Calculated properties

Task: estimate the GFN1-xTB (tight binding) result for Ge5Si3 (space group P3m1) (-2.4% uniaxial strain along [0001]) (remark: without LO-TO splitting).
Answer: highest Γ-point phonon frequency 433 1/cm

Task: estimate the PBE+D3(BJ) result for ZnHgCdSe3 (space group P3m1) (remark: without LO-TO splitting).
Answer: highest Γ-point phonon frequency 218 1/cm